First-principles data

Lu<sub>2</sub>Co<sub>3</sub>Rh<sub>3</sub>B<sub>4</sub> (space group P2/m, monoclinic)
functional: r2SCAN meta-GGA
formation energy: -0.6 eV/atom

NiSe<sub>6</sub>Cl<sub>2</sub> (space group P-1, triclinic)
functional: r2SCAN+rVV10
formation energy: -0.3 eV/atom

KCuAlF<sub>6</sub> (space group P4mm, tetragonal)
functional: r2SCAN meta-GGA
formation energy: -3.0 eV/atom

Sr<sub>2</sub>Al<sub>2</sub>O<sub>5</sub> (space group Ima2, orthorhombic)
functional: r2SCAN meta-GGA
formation energy: -3.2 eV/atom